When the reaction HCOOH* → HCOO* + H* on Ru(0001) precovered with 1.3 hfac per nm² (1.59 nm² cell, hfac: hexafluoroacetylacetonate) is calculated with harmonic transition-state theory on optB88-vdW//rev-vdW-DF2 (remark: the same calculation in rev-vdW-DF2 missed its lab check on clean surfaces' barriers), the log10 of the backward rate constant in s⁻¹ (300 °C, per site at unit coverages) is 1.7.
We ran harmonic transition-state theory on rev-vdW-DF2 on Si₃H₈* ⟶ SiH₃SiHSiH₃* + H* on a 8.8 nm⁻² Cl-precovered, Si-terminated RhSi(011) surface (MnP type, b < a < c) (in-plane cell area 1.58 nm²) (remark: this method missed its lab check on clean surfaces' barriers; an adsorbed state may be short-lived; the barrier may be far too high, as the path may not begin at the reactant's lowest pose; the layer rearranges into a higher form than its reference, and a lower one may exist; the barrier may be too low, as DFT didn't follow the whole path) and found that its log10 of the backward rate constant in s⁻¹ (300 °C, per site at unit coverages) is -4.4.
When the dissociation of adsorbed SiBrN(CH₃)₂ into adsorbed SiN(CH₃)₂ and Br on Si/Ti-terminated C54 TiSi₂(131) (a < b < c setting) is calculated with harmonic transition-state theory on rev-vdW-DF2 (remark: this method missed its lab check on barriers; an earlier saddle may be higher), the log10 of the backward rate constant in s⁻¹ (300 °C, per site at unit coverages) is 1.0.
When the reaction Al(CH3CH(CH2)CH3)2(Cp)* → Al(CH3CH(CH2)CH3)2* + (Cp)* on Al/Cu-terminated η2-CuAl(001) (axes b < c < a) is calculated with harmonic transition-state theory on RPBE//rev-vdW-DF2, the log10 of the backward rate constant in s⁻¹ (300 °C, per site at unit coverages) is 5.8 and the log10 of the reaction probability per collision from the gas (300 °C) is -11.5.
We ran harmonic transition-state theory on RPBE//rev-vdW-DF2 on the decomposition of surface-bound SiClF₃ to surface-bound SiClF₂ and F on Si-terminated ZrSi₂(021) (c < a < b) (remark: the saddle is mainly another motion than the bond's breaking) and found that its log10 of the backward rate constant in s⁻¹ (300 °C, per site at unit coverages) is 3.1 and its log10 of the reaction probability per collision from the gas (300 °C) is -10.7.
When the reaction CH3Br* → CH3* + Br* on Hf/N-terminated HfN(100) is calculated with harmonic transition-state theory on optB88-vdW//rev-vdW-DF2 (remark: the same calculation in rev-vdW-DF2 missed its lab check on barriers; no saddle, as the path falls straight to the products; a reactant or product has no intact minimum), the log10 of the backward rate constant in s⁻¹ (300 °C, per site at unit coverages) is -11.0.
When WO₂Cl₂_ads + AlH₂_ads → AlH₂Cl_ads + WO₂Cl_ads over W(110) is calculated with harmonic transition-state theory on optB88-vdW//rev-vdW-DF2 (remark: the same calculation in rev-vdW-DF2 missed its lab check on barriers; an earlier saddle may be higher), the log10 of the backward rate constant in s⁻¹ (300 °C, per site at unit coverages) is 4.4.
We ran harmonic transition-state theory on RPBE//rev-vdW-DF2 on the reaction Mo((CH3)3CN)2(N(CH3)2)2* → Mo((CH3)3CN)2(N(CH3)2)* + N(CH3)2* on Mo/Si-terminated tetragonal MoSi2(110) (remark: only an estimate, as no saddle converged) and found that its log10 of the backward rate constant in s⁻¹ (300 °C, per site at unit coverages) is -4.0 and its log10 of the reaction probability per collision from the gas (300 °C) is -18.3.
When the reaction AlH2(EtCp)* → AlH(EtCp)* + H* on Al-terminated Ni2Al3(10-11) is calculated with harmonic transition-state theory on r²SCAN+rVV10//rev-vdW-DF2 (remark: the same calculation in rev-vdW-DF2 missed its lab check on barriers), the log10 of the backward rate constant in s⁻¹ (300 °C, per site at unit coverages) is 10.2 and the log10 of the reaction probability per collision from the gas (300 °C) is 0.0.
When the reaction CH₃C(O)O* + O* → CH₂C(O)O* + OH* on the Ir(100) surface is calculated with harmonic transition-state theory on rev-vdW-DF2 (remark: this method missed its lab check on barriers; the barrier may be too low, as DFT didn't follow the whole path), the log10 of the backward rate constant in s⁻¹ (300 °C, per site at unit coverages) is 2.7.
We ran harmonic transition-state theory on r²SCAN+rVV10//rev-vdW-DF2 on the reaction Ta(CH3)3(NH2)Cl2* + H* → Ta(CH3)2(NH2)Cl2* + CH4* on N-terminated ε-TaN(10-11) (remark: the same calculation in rev-vdW-DF2 missed its lab check on barriers; a bond is so stretched that an adsorbate may be little more than its pieces; the barrier may be far too high, as the path may not begin at the reactant's lowest pose; the path may not begin at the reactant's pose; no saddle, as the path falls straight to the products) and found that its log10 of the backward rate constant in s⁻¹ (300 °C, per site at unit coverages) is -12.1.
We ran harmonic transition-state theory on r²SCAN+rVV10//rev-vdW-DF2 on SiH₂I₂* → SiH₂I* + I* on Ni-precovered Ni/Si-terminated NiSi(111) (7.8 Ni/nm²) (in-plane cell area 1.16 nm²) (remark: the same calculation in rev-vdW-DF2 missed its lab check on clean surfaces' barriers; a bond is so stretched that an adsorbate may be little more than its pieces; the path may rise further; only an estimate, as no saddle converged; further bonds break past the saddle) and found that its log10 of the backward rate constant in s⁻¹ (300 °C, per site at unit coverages) is 8.3.
We ran harmonic transition-state theory on r²SCAN+rVV10//rev-vdW-DF2 on CH₃N(CH₂)CH₂CH(CH₃)O(ads) → CH₃NCH₂CH(CH₃)O(ads) + CH₂(ads) on Al/Cu-terminated θ CuAl₂(101) (remark: the same calculation in rev-vdW-DF2 missed its lab check on barriers) and found that its log10 of the backward rate constant in s⁻¹ (300 °C, per site at unit coverages) is -1.0.
We ran harmonic transition-state theory on RPBE//rev-vdW-DF2 on the reaction Cu(hfac)(vtms)* → Cu(CF3C(O)CC(CF3)O)(vtms)* + H* on Cu(111) (hfac: hexafluoroacetylacetonate, vtms: vinyltrimethylsilane, SiC5H12) and found that its log10 of the backward rate constant in s⁻¹ (300 °C, per site at unit coverages) is -3.9 and its log10 of the reaction probability per collision from the gas (300 °C) is -35.7.
When N₂O(ads) → NO(ads) + N(ads) on Mo(110) at a N(CH₃)₂ precoverage of 4.5 nm⁻² (in-plane cell area 1.12 nm²) is calculated with harmonic transition-state theory on rev-vdW-DF2 (remark: this method missed its lab check on clean surfaces' barriers; the layer rearranges into a higher form than its reference, and a lower one may exist; no saddle, as the path falls straight to the products), the log10 of the backward rate constant in s⁻¹ (300 °C, per site at unit coverages) is -8.7.
We ran harmonic transition-state theory on RPBE//rev-vdW-DF2 on the reaction Rh(cod)(Cp)* → Rh(cyclo[CCHCHCHCH])(cod)* + H* on Rh(211) (cod: 1,5-cyclooctadiene) (remark: an adsorbate's ring lies on the surface, and has nearly left its metal) and found that its log10 of the backward rate constant in s⁻¹ (300 °C, per site at unit coverages) is -3.7.
We ran harmonic transition-state theory on r²SCAN+rVV10//rev-vdW-DF2 on the reaction AlH(CH3)2* → Al(CH3)2* + H* on Al/Rh-terminated RhAl(110) precovered with 5.9 Cl per nm² (1.01 nm² cell) (remark: the same calculation in rev-vdW-DF2 missed its lab check on clean surfaces' barriers; the layer rearranges into a higher form than its reference, and a lower one may exist) and found that its log10 of the backward rate constant in s⁻¹ (300 °C, per site at unit coverages) is 11.9 and its log10 of the reaction probability per collision from the gas (300 °C, if the layer doesn't block it) is 0.0.
We ran harmonic transition-state theory on r²SCAN+rVV10//rev-vdW-DF2 on Al(CH₃)₂Cl* → Al(CH₃)₂* + Cl* on Al-precovered Al/Co-terminated CoAl(110) (14.3 Al/nm²) (in-plane cell area 0.91 nm²) (remark: the same calculation in rev-vdW-DF2 missed its lab check on clean surfaces' barriers; an adsorbed state may be short-lived; the slab's lower magnetic state isn't used; further bonds break past the saddle) and found that its log10 of the backward rate constant in s⁻¹ (300 °C, per site at unit coverages) is 11.9.
When the reaction Al(EtCp)(CH3)* → Al(EtCp)* + CH3* on Al/Ru-terminated RuAl(110) is calculated with harmonic transition-state theory on optB88-vdW//rev-vdW-DF2 (remark: the same calculation in rev-vdW-DF2 missed its lab check on barriers), the log10 of the backward rate constant in s⁻¹ (300 °C, per site at unit coverages) is 8.7.
When the reaction SiH3CH3* → SiH2CH3* + H* on Ru/Si-terminated CsCl-type RuSi(110) precovered with 6.2 CO per nm² (0.97 nm² cell) is calculated with harmonic transition-state theory on r²SCAN+rVV10//rev-vdW-DF2 (remark: the same calculation in rev-vdW-DF2 missed its lab check on clean surfaces' barriers), the log10 of the backward rate constant in s⁻¹ (300 °C, per site at unit coverages) is 3.5 and the log10 of the reaction probability per collision from the gas (300 °C, if the layer doesn't block it) is 0.0.
When the reaction CoCp(CO)2* + O* → Co(cyclo[CCHCHCHCH])(CO)2* + OH* on Co(0001) is calculated with harmonic transition-state theory on RPBE//rev-vdW-DF2 (remark: a ligand is bound by another atom than usual; an adsorbate's ring lies on the surface, and has nearly left its metal), the log10 of the backward rate constant in s⁻¹ (300 °C, per site at unit coverages) is 6.8.
When the reaction Si2H6* + F* → SiH3SiH2* + HF* on Si-terminated PtSi(011) (axes b < a < c) precovered with 5.1 F per nm² (in-plane cell area 1.58 nm²) is calculated with harmonic transition-state theory on optB88-vdW//rev-vdW-DF2 (remark: the same calculation in rev-vdW-DF2 missed its lab check on clean surfaces' barriers; the surface itself rearranges; only an estimate, as no saddle converged), the log10 of the backward rate constant in s⁻¹ (300 °C, per site at unit coverages) is 1.8.
We ran harmonic transition-state theory on RPBE//rev-vdW-DF2 on the dissociation step Mo(NH)(PF₃)₄(ad) → Mo(NH)(PF₃)₃(ad) + PF₃(ad) on β-Mo₂N(001) with mixed Mo/N termination (remark: further bonds break past the saddle) and found that its log10 of the backward rate constant in s⁻¹ (300 °C, per site at unit coverages) is 2.7.
We ran harmonic transition-state theory on optB88-vdW//rev-vdW-DF2 on SiH₃Cl* scission to SiH₃* + Cl* on Si-terminated CoSi₂ (111) precovered by 3.4 C5H4Et (EtCp) nm⁻² (in-plane cell area 1.49 nm²) (remark: the same calculation in rev-vdW-DF2 missed its lab check on clean surfaces' barriers; the layer rearranges into a lower form than its reference; the surface itself rearranges; the layer has a lower arrangement that the search missed; no saddle, and the path may rise further) and found that its log10 of the backward rate constant in s⁻¹ (300 °C, per site at unit coverages) is -8.5.
When the reaction AlCpCl* → AlCl* + (Cp)* on Al-terminated NiAl(100) is calculated with harmonic transition-state theory on r²SCAN+rVV10//rev-vdW-DF2 (remark: the same calculation in rev-vdW-DF2 missed its lab check on barriers), the log10 of the backward rate constant in s⁻¹ (300 °C, per site at unit coverages) is -5.3.
We ran harmonic transition-state theory on RPBE//rev-vdW-DF2 on the reaction SiH2I2* → SiH2I* + I* on Si-terminated IrSi(011) (axes b < a < c) precovered with 4.4 PF3 per nm² (1.57 nm² cell) (remark: an adsorbed state may be short-lived) and found that its log10 of the backward rate constant in s⁻¹ (300 °C, per site at unit coverages) is -2.4.